DFT results

Calculations on a neutral In vacancy (next to 4 Sb) in In3Al2AsSb4 [C2] (30-atom cell) with r²SCAN yield a mean outward shift of the defect site's first shell of neighbours of -0.370 Å and a largest shift of a host atom of 0.470 Å.

Calculations on Ag substituting for Cu in NbCo2Cu [Fm-3m] (1 in 8) with GGA-PBEsol yield a substitution energy of 0.9 eV.

Calculations on LaMnSbO6 [P312, No. 149] with r²SCAN yield a largest spin moment on one atom of 2.814 μB.

Calculations on the (10-11) surface of Fe3SnGe (iron tin germanide) [R-3m, No. 166] (4.2 Å thick) with GGA-PBEsol yield a surface energy of 1.5 J/m².

Calculations on a neutral Sc vacancy defect (Vac_Sc) in intermetallic Sc3PdGa5 [P31m, No. 157] (27-atom supercell) with r²SCAN yield a mean outward shift of the defect site's first shell of neighbours of -0.028 Å and a largest shift of a host atom of 0.074 Å.

With SevenNet-0 (machine-learned potential), we obtain for a neutral Bi vacancy defect (Vac_Bi) (next to 5 O) in AgBi2O3F [P2_1/m, No. 11] (28 atoms per supercell, pure elements as reference) a formation energy of 4.9 eV.

Calculations on the (100) surface of La2ScGe2 [P4/mbm] (11.2 Å film) with DFT-LDA yield a work function of 2.7 eV.

Calculations on neutral antisite Na on the Ir sublattice (Na_Ir) in NaIrS2 (sodium iridium sulfide) [R-3m, No. 166] (28 atoms per supercell, pure elements as reference) with rev-vdW-DF2 (remark: doubtful: it includes the strain energy of another functional's geometry) yield a formation energy of -0.3 eV.